Simulation summary

bare W(110), surface W atom (bonded to 10 W, and to N of the adsorbate; 0.1 Å above the adsorbate-free surface's top heavy atom; one of 4 alike) beside the adsorbed product of the step Ta(NMe2)5 → Ta(NMe2)4* + NMe2*, coverage 0.88 per nm²
functional: r2SCAN on r2SCAN+rVV10 geometries
remark: the product may have lower forms
W Bader charge (ground state): 0.14 e
atoms-in-molecules (AIM) charge on W with the core vacancy present and its charge counted: -0.47 e
spread of the W 4f7/2 initial-state shifts across like atoms (highest minus lowest): 0.10 eV

an extra W atom in amorphous SiO2 of ordinary density, built by bond switching, charge 0, mean over cells
functional: r²SCAN
remark: the glass is a bond-switching model
W Bader charge, transition-state configuration of migration: 1.01 e
total magnetic moment at the transition state of migration: 1 μ_B
W nearest-neighbor distance at the top of the migration barrier: 1.81 angstrom
glass strain energy at the top of the migration barrier: 11.32 eV

added W atom in a-Ga2O3, charge +5, mean over cells' lowest sites
functional: r²SCAN
remark: a learned potential made the glass; charge or spin leaves the guest in some cells
QB(W): 2.98 e
net magnetic moment (spin): 1 μ_B

uncovered (0001) face of titanium, W atom (in Cl4W; bonded to 4 Cl, and to 5 Ti of the surface) of the adsorbed product of the step WCl5 → WCl4* + Cl*, coverage 0.84 per nm²
functional: r2SCAN on r2SCAN+rVV10 geometries
remark: the product may have lower forms
W Bader charge (ground state): 0.23 e
atoms-in-molecules (AIM) charge on W with the core vacancy present and its charge counted: 0.01 e
Bader electrons gained by the adsorbate upon core-hole creation (overestimates the charge transfer): 1.06